Relaxed structures from a DFT study of these cases:
- a parallel bilayer of GaSe-type InTe in AbbA BccB stacking; sites lettered from the bottom, anions in capitals
- a parallel bilayer of GaSe-type InTe midway between AbbA BccB and AbbA CaaC stacking; sites lettered from the bottom, anions in capitals
- a parallel bilayer of GaSe-type InTe in AbbA AbbA stacking; sites lettered from the bottom, anions in capitals
- a parallel bilayer of GaSe-type InTe sliding from AbbA BccB to AbbA CaaC stacking; sites lettered from the bottom, anions in capitals
- a parallel bilayer of GaSe-type InTe with its upper layer shifted 1/6 of the cell's long diagonal from AbbA AbbA stacking; sites lettered from the bottom, anions in capitals
- a parallel bilayer of GaSe-type InTe with its upper layer shifted 5/12 of the cell's long diagonal from AbbA AbbA stacking; sites lettered from the bottom, anions in capitals

They can include metastable forms, forms that only their symmetry keeps from distorting, and reference structures, such as a clean host or a free molecule. Many lattices were held, and may come from another functional.

A free-standing sheet (4 In and 4 Te atoms), relaxed in r2SCAN+rVV10:
8
Lattice="3.7216 -2.1487 0 3.7216 2.1487 0 0 0 29" pbc="T T F"
Te 0 0 6.803
In 2.481 0 8.195
In 2.481 0 10.976
Te 0 0 12.371
Te 0 0 16.629
In 2.481 0 18.024
In 2.481 0 20.805
Te 0 0 22.197

A free-standing sheet (4 In and 4 Te atoms), relaxed in r2SCAN+rVV10 with the layers' lateral shift held:
8
Lattice="3.7216 -2.1487 0 3.7216 2.1487 0 0 0 29" pbc="T T F"
Te 0.024 0 6.986
In 2.506 0 8.378
In 2.459 0 11.159
Te 7.416 0 12.554
Te 1.266 0 16.446
In 3.739 0 17.84
In 3.7 0 20.622
Te 1.219 0 22.014

A free-standing sheet (4 In and 4 Te atoms), relaxed in r2SCAN+rVV10:
8
Lattice="3.7216 -2.1487 0 3.7216 2.1487 0 0 0 29" pbc="T T F"
Te 0 0 7.243
In 2.481 0 8.635
In 2.481 0 11.416
Te 0 0 12.81
Te 2.481 0 16.191
In 4.962 0 17.583
In 4.962 0 20.364
Te 2.481 0 21.756

A free-standing sheet (4 In and 4 Te atoms), relaxed in r2SCAN+rVV10 with the layers' lateral shift held:
8
Lattice="3.7216 -2.1487 0 3.7216 2.1487 0 0 0 29" pbc="T T F"
Te 7.429 0 7.198
In 2.467 0 8.59
In 2.495 0 11.371
Te 0.015 0 12.765
Te 3.09 0 16.236
In 5.578 0 17.629
In 5.59 0 20.41
Te 3.109 0 21.802

A free-standing sheet (4 In and 4 Te atoms), relaxed in r2SCAN+rVV10 with the layers' lateral shift held:
8
Lattice="3.7216 -2.1487 0 3.7216 2.1487 0 0 0 29" pbc="T T F"
Te 7.44 0 7.158
In 2.477 0 8.55
In 2.487 0 11.332
Te 0.002 0 12.725
Te 3.724 0 16.275
In 6.208 0 17.668
In 6.199 0 20.45
Te 3.718 0 21.842

A free-standing sheet (2 In and 2 Te atoms), relaxed in r2SCAN+rVV10:
4
Lattice="3.6955 -2.1487 0 3.6955 2.1487 0 0 0 20" pbc="T T F"
Te 7.388 0 7.21
In 2.467 0 8.61
In 2.467 0 11.39
Te 7.388 0 12.79

A free-standing sheet (2 In and 2 Te atoms), relaxed in r2SCAN+rVV10:
4
Lattice="3.7477 -2.1487 0 3.7477 2.1487 0 0 0 20" pbc="T T F"
Te 0.003 0 7.225
In 2.495 0 8.609
In 2.495 0 11.391
Te 0.003 0 12.775

A free-standing sheet (4 In and 4 Te atoms), relaxed in rev-vdW-DF2:
8
Lattice="3.7444 -2.1618 0 3.7444 2.1618 0 0 0 29" pbc="T T F"
Te 0 0 6.808
In 2.496 0 8.217
In 2.496 0 11.018
Te 0 0 12.432
Te 0 0 16.568
In 2.496 0 17.982
In 2.496 0 20.783
Te 0 0 22.192

A free-standing sheet (4 In and 4 Te atoms), relaxed in rev-vdW-DF2 with the layers' lateral shift held:
8
Lattice="3.7444 -2.1618 0 3.7444 2.1618 0 0 0 29" pbc="T T F"
Te 0.031 0 6.989
In 2.527 0 8.398
In 2.469 0 11.199
Te 7.455 0 12.613
Te 1.279 0 16.387
In 3.767 0 17.801
In 3.718 0 20.602
Te 1.222 0 22.011

A free-standing sheet (4 In and 4 Te atoms), relaxed in rev-vdW-DF2:
8
Lattice="3.7444 -2.1618 0 3.7444 2.1618 0 0 0 29" pbc="T T F"
Te 0 0 7.264
In 2.496 0 8.673
In 2.496 0 11.474
Te 0 0 12.89
Te 2.496 0 16.114
In 4.993 0 17.525
In 4.993 0 20.326
Te 2.496 0 21.735

A free-standing sheet (4 In and 4 Te atoms), relaxed in rev-vdW-DF2 with the layers' lateral shift held:
8
Lattice="3.7444 -2.1618 0 3.7444 2.1618 0 0 0 29" pbc="T T F"
Te 7.469 0 7.216
In 2.476 0 8.625
In 2.516 0 11.426
Te 0.02 0 12.84
Te 3.106 0 16.161
In 5.61 0 17.574
In 5.627 0 20.375
Te 3.131 0 21.784

A free-standing sheet (4 In and 4 Te atoms), relaxed in rev-vdW-DF2 with the layers' lateral shift held:
8
Lattice="3.7444 -2.1618 0 3.7444 2.1618 0 0 0 29" pbc="T T F"
Te 7.483 0 7.176
In 2.491 0 8.585
In 2.504 0 11.385
Te 0.003 0 12.799
Te 3.748 0 16.201
In 6.248 0 17.615
In 6.235 0 20.415
Te 3.739 0 21.824

A free-standing sheet (2 In and 2 Te atoms), relaxed in rev-vdW-DF2:
4
Lattice="3.7182 -2.1618 0 3.7182 2.1618 0 0 0 20" pbc="T T F"
Te 7.433 0 7.184
In 2.482 0 8.601
In 2.482 0 11.399
Te 7.433 0 12.816

A free-standing sheet (2 In and 2 Te atoms), relaxed in rev-vdW-DF2:
4
Lattice="3.7706 -2.1618 0 3.7706 2.1618 0 0 0 20" pbc="T T F"
Te 0.003 0 7.199
In 2.511 0 8.6
In 2.511 0 11.4
Te 0.003 0 12.801

A free-standing sheet (4 In and 4 Te atoms), relaxed in optB86b-vdW:
8
Lattice="3.7324 -2.1549 0 3.7324 2.1549 0 0 0 29" pbc="T T F"
Te 0 0 6.813
In 2.488 0 8.227
In 2.488 0 11.022
Te 0 0 12.44
Te 0 0 16.56
In 2.488 0 17.978
In 2.488 0 20.773
Te 0 0 22.187

A free-standing sheet (4 In and 4 Te atoms), relaxed in optB86b-vdW with the layers' lateral shift held:
8
Lattice="3.7324 -2.1549 0 3.7324 2.1549 0 0 0 29" pbc="T T F"
Te 0.033 0 6.994
In 2.522 0 8.408
In 2.458 0 11.202
Te 7.428 0 12.62
Te 1.277 0 16.38
In 3.757 0 17.798
In 3.704 0 20.593
Te 1.215 0 22.006

A free-standing sheet (4 In and 4 Te atoms), relaxed in optB86b-vdW:
8
Lattice="3.7324 -2.1549 0 3.7324 2.1549 0 0 0 29" pbc="T T F"
Te 0 0 7.262
In 2.488 0 8.675
In 2.488 0 11.47
Te 0 0 12.89
Te 2.488 0 16.113
In 4.976 0 17.529
In 4.976 0 20.323
Te 2.488 0 21.737

A free-standing sheet (4 In and 4 Te atoms), relaxed in optB86b-vdW with the layers' lateral shift held:
8
Lattice="3.7324 -2.1549 0 3.7324 2.1549 0 0 0 29" pbc="T T F"
Te 7.445 0 7.216
In 2.467 0 8.63
In 2.509 0 11.424
Te 0.021 0 12.844
Te 3.096 0 16.158
In 5.592 0 17.575
In 5.609 0 20.37
Te 3.121 0 21.783

A free-standing sheet (4 In and 4 Te atoms), relaxed in optB86b-vdW with the layers' lateral shift held:
8
Lattice="3.7324 -2.1549 0 3.7324 2.1549 0 0 0 29" pbc="T T F"
Te 7.459 0 7.174
In 2.482 0 8.588
In 2.496 0 11.382
Te 0.004 0 12.801
Te 3.736 0 16.199
In 6.229 0 17.618
In 6.215 0 20.412
Te 3.727 0 21.826

A free-standing sheet (2 In and 2 Te atoms), relaxed in optB86b-vdW:
4
Lattice="3.7062 -2.1549 0 3.7062 2.1549 0 0 0 20" pbc="T T F"
Te 7.409 0 7.182
In 2.474 0 8.604
In 2.474 0 11.396
Te 7.409 0 12.818

A free-standing sheet (2 In and 2 Te atoms), relaxed in optB86b-vdW:
4
Lattice="3.7585 -2.1549 0 3.7585 2.1549 0 0 0 20" pbc="T T F"
Te 0.003 0 7.197
In 2.502 0 8.603
In 2.502 0 11.397
Te 0.003 0 12.803

A free-standing sheet (4 In and 4 Te atoms), relaxed in LDA:
8
Lattice="3.6688 -2.1182 0 3.6688 2.1182 0 0 0 29" pbc="T T F"
Te 0 0 6.959
In 2.446 0 8.344
In 2.446 0 11.079
Te 0 0 12.47
Te 0 0 16.53
In 2.446 0 17.921
In 2.446 0 20.656
Te 0 0 22.041

A free-standing sheet (4 In and 4 Te atoms), relaxed in LDA with the layers' lateral shift held:
8
Lattice="3.6688 -2.1182 0 3.6688 2.1182 0 0 0 29" pbc="T T F"
Te 0.025 0 7.146
In 2.471 0 8.531
In 2.424 0 11.267
Te 7.311 0 12.658
Te 1.246 0 16.342
In 3.686 0 17.733
In 3.649 0 20.469
Te 1.203 0 21.854

A free-standing sheet (4 In and 4 Te atoms), relaxed in LDA:
8
Lattice="3.6688 -2.1182 0 3.6688 2.1182 0 0 0 29" pbc="T T F"
Te 0 0 7.453
In 2.446 0 8.838
In 2.446 0 11.575
Te 0 0 12.97
Te 2.446 0 16.034
In 4.892 0 17.424
In 4.892 0 20.161
Te 2.446 0 21.546

A free-standing sheet (4 In and 4 Te atoms), relaxed in LDA with the layers' lateral shift held:
8
Lattice="3.6688 -2.1182 0 3.6688 2.1182 0 0 0 29" pbc="T T F"
Te 7.317 0 7.395
In 2.424 0 8.78
In 2.467 0 11.516
Te 0.021 0 12.911
Te 3.044 0 16.091
In 5.497 0 17.483
In 5.513 0 20.22
Te 3.067 0 21.605

A free-standing sheet (4 In and 4 Te atoms), relaxed in LDA with the layers' lateral shift held:
8
Lattice="3.6688 -2.1182 0 3.6688 2.1182 0 0 0 29" pbc="T T F"
Te 7.33 0 7.345
In 2.438 0 8.731
In 2.456 0 11.467
Te 0.005 0 12.861
Te 3.674 0 16.139
In 6.125 0 17.533
In 6.107 0 20.269
Te 3.661 0 21.655

A free-standing sheet (2 In and 2 Te atoms), relaxed in LDA:
4
Lattice="3.6431 -2.1182 0 3.6431 2.1182 0 0 0 20" pbc="T T F"
Te 7.283 0 7.24
In 2.432 0 8.633
In 2.432 0 11.367
Te 7.283 0 12.76

A free-standing sheet (2 In and 2 Te atoms), relaxed in LDA:
4
Lattice="3.6945 -2.1182 0 3.6945 2.1182 0 0 0 20" pbc="T T F"
Te 0.003 0 7.255
In 2.46 0 8.632
In 2.46 0 11.368
Te 0.003 0 12.745

A free-standing sheet (4 In and 4 Te atoms), relaxed in r2SCAN+rVV10 with the layers' lateral shift held:
8
Lattice="3.7216 -2.1487 0 3.7216 2.1487 0 0 0 29" pbc="T T F"
Te 3.719 2.121 7.088
In 2.478 -0.028 8.48
In 2.485 0.024 11.262
Te 3.724 -2.117 12.656
Te 3.724 0.506 16.344
In 6.207 0.513 17.738
In 6.199 0.565 20.52
Te 3.719 0.565 21.912
